Task: estimate the HSE06-D3(BJ)//r2SCAN+rVV10 result for the etch step (*O)3ZrF + HF(g) → (*O)2ZrF2···*OH (HF adding across the Zr-O back bond; Zr in place of the reacting Si atom) on α-cristobalite SiO₂(101) slab terminated by 4.9 single Si–OH groups per nm² of surface (supercell cross-section 1.63 nm²).
Answer: theoretical electronic gap of the starting thin slab model, counting surface states 7.64 eV, position of the slab's highest filled level prior to reaction, with the vacuum level set to zero -9.11 eV, LUMO level of the slab before the etch step (E_vac = 0) -1.47 eV, theoretical HOMO–LUMO gap of the thin slab at the transition state, including surface states 7.35 eV and theoretical thin-slab band gap including surface states with the products adsorbed 7.41 eV

Task: estimate the HSE06-D3(BJ)//r2SCAN+rVV10 result for the etch step (*Si)2(*SiCl)SiCl + HCl(g) → (*Si)2SiCl2 + *SiHCl (HCl breaking the Si-Si dimer bond; biaxially strained by -2%) on chlorine-passivated Si(100)-2×1 surface with one chlorine atom on each dimer atom (supercell cross-section 1.14 nm²) (remark: its k-points omit Γ, so the gap may be too wide).
Answer: theoretical electronic gap of the starting thin slab model, counting surface states 1.89 eV, position of the slab's highest filled level prior to reaction, with the vacuum level set to zero -6.31 eV, LUMO level of the slab before the etch step (E_vac = 0) -4.42 eV, theoretical HOMO–LUMO gap of the thin slab at the transition state, including surface states 1.81 eV and theoretical thin-slab band gap including surface states with the products adsorbed 1.87 eV

Q: What does HSE06-D3(BJ)//r2SCAN+rVV10 give for the etch step *AlF + HF(g) → *AlF-F + H (on 1 O) (HF splitting its H-F bond) on amorphous Al₂O₃ surface with 7.2 fluorine atoms per square nanometer (at a site with one Al that starts bonded to F at 1.78, O at 1.80, O at 1.88, O at 1.88 and O at 1.88 Å, 1.11 nm² cell) (remark: one patch of a glass that a learned potential made; one site of one small amorphous model; the surface is metastable, as it has a lower form)?
A: The theoretical electronic gap of the starting thin slab model, counting surface states is 5.53 eV, the position of the slab's highest filled level prior to reaction, with the vacuum level set to zero is -9.28 eV, the LUMO level of the slab before the etch step (E_vac = 0) is -3.74 eV and the theoretical HOMO–LUMO gap of the thin slab at the transition state, including surface states is 5.55 eV.

Q: What does HSE06-D3(BJ)//r2SCAN+rVV10 give for the etch step (*N)2(*NH)Si(OH) + HF(g) + H2O(g) → (*N)(*NH)SiF(OH) + *NH + H2O(g) (HF breaking the Si-N back bond (to *N), with H2O as the proton's relay) on (0001) face of beta-Si₃N₄ carrying 6.0 OH and 6.0 NH groups per square nanometer (supercell cross-section 1.50 nm²) (remark: one edge is a state of the slab's back; the surface is metastable, as it has a lower form)?
A: The theoretical electronic gap of the starting thin slab model, counting surface states is 5.02 eV, the position of the slab's highest filled level prior to reaction, with the vacuum level set to zero is -7.26 eV, the LUMO level of the slab before the etch step (E_vac = 0) is -2.24 eV, the theoretical HOMO–LUMO gap of the thin slab after the step (including surface states, any gaseous product removed) is 5.01 eV, the highest occupied eigenvalue of the reacted slab, referenced to the vacuum level, with no gas-phase products present is -7.05 eV and the E_LUMO of the reacted slab (E_vac = 0, any gas product removed) is -2.04 eV.